Task: estimate the DFT (r2SCAN) result for Fe2Ni3Pd2 (C2/m).
Answer: number of 3d electrons per iron atom in filled states 6.5, EF-referenced center of mass of the occupied Fe 3d partial DOS -3.46 eV, number of 3d electrons per nickel atom in filled states 8.8, EF-referenced center of mass of the occupied Ni 3d partial DOS -2.08 eV, number of 4d electrons per palladium atom in filled states 9.3 and EF-referenced center of mass of the occupied Pd 4d partial DOS -3.75 eV

Q: What does r2SCAN+rVV10 give for AgI2 (P-1)?
A: The number of 4d electrons per silver atom in filled states is 9.9, the barycentre of the filled part of the Ag 4d band referenced to the valence band edge Ev is -3.16 eV, the number of 5p electrons per iodine atom in filled states is 5.2 and the barycentre of the filled part of the I 5p band referenced to the valence band edge Ev is -2.29 eV.

Q: What does r2SCAN+rVV10 give for ordered Cs0.5K1.5NaSb (P3m1)?
A: The number of 5p electrons per antimony atom in filled states is 4.7 and the barycentre of the filled part of the Sb 5p band referenced to the valence band edge Ev is -0.50 eV.

Q: What does r2SCAN+rVV10 give for Cs3YSb2 (Ibam)?
A: The number of 5p electrons per cesium atom in filled states is 6.0, the barycentre of the filled part of the Cs 5p band referenced to the valence band edge Ev is -9.77 eV, the number of 4d electrons per yttrium atom in filled states is 1.9, the number of 5s electrons per antimony atom in filled states is 1.7, the barycentre of the filled part of the Sb 5s band referenced to the valence band edge Ev is -7.78 eV and the number of 5p electrons per antimony atom in filled states is 4.4.

Q: What does DFT (r2SCAN) give for Ba2AgGe3 (Fddd)?
A: The number of 4p electrons per germanium atom in filled states is 3.4 and the EF-referenced center of mass of the occupied Ge 4p partial DOS is -2.51 eV.

Q: What does DFT (r2SCAN) give for K2MgNpO6 (Fm-3m)?
A: The number of 2p electrons per oxygen atom in filled states is 4.7 and the EF-referenced center of mass of the occupied O 2p partial DOS is -2.11 eV.

Q: What does r2SCAN+rVV10 give for C8H15ClFNO4 (P-1)?
A: The number of 2p electrons per nitrogen atom in filled states is 4.0, the barycentre of the filled part of the N 2p band referenced to the valence band edge Ev is -6.86 eV, the number of 3p electrons per chlorine atom in filled states is 5.7, the barycentre of the filled part of the Cl 3p band referenced to the valence band edge Ev is -0.33 eV, the number of 2p electrons per fluorine atom in filled states is 5.3 and the barycentre of the filled part of the F 2p band referenced to the valence band edge Ev is -4.38 eV.

Task: estimate the DFT (r2SCAN) result for Ti12RhAl3 (P4/mmm).
Answer: number of 3d electrons per titanium atom in filled states 2.9, EF-referenced center of mass of the occupied Ti 3d partial DOS -1.29 eV, number of 4d electrons per rhodium atom in filled states 8.3, EF-referenced center of mass of the occupied Rh 4d partial DOS -2.76 eV, number of 3p electrons per aluminum atom in filled states 2.7 and EF-referenced center of mass of the occupied Al 3p partial DOS -2.43 eV

Q: What does DFT (r2SCAN) give for Mn2AuN (P21/m)?
A: The number of 3d electrons per manganese atom in filled states is 5.4, the EF-referenced center of mass of the occupied Mn 3d partial DOS is -3.40 eV, the number of 5d electrons per gold atom in filled states is 9.7, the EF-referenced center of mass of the occupied Au 5d partial DOS is -4.75 eV, the number of 2p electrons per nitrogen atom in filled states is 4.5 and the EF-referenced center of mass of the occupied N 2p partial DOS is -5.28 eV.

Q: What does r2SCAN+rVV10 give for HTeSe2 (C2/m)?
A: The number of 4p electrons per selenium atom in filled states is 4.4 and the EF-referenced center of mass of the occupied Se 4p partial DOS is -3.32 eV.

Task: estimate the DFT (r2SCAN) result for Pd5Ge (C2/m).
Answer: number of 4d electrons per palladium atom in filled states 9.3, EF-referenced center of mass of the occupied Pd 4d partial DOS -2.68 eV, number of 4s electrons per germanium atom in filled states 1.4, EF-referenced center of mass of the occupied Ge 4s partial DOS -9.39 eV, number of 4p electrons per germanium atom in filled states 2.6 and EF-referenced center of mass of the occupied Ge 4p partial DOS -4.40 eV

Task: estimate the DFT (r2SCAN) result for La2Ni4AuP3 (P-4m2).
Answer: number of 5d electrons per gold atom in filled states 9.6, EF-referenced center of mass of the occupied Au 5d partial DOS -5.32 eV, number of 3p electrons per phosphorus atom in filled states 3.8 and EF-referenced center of mass of the occupied P 3p partial DOS -4.13 eV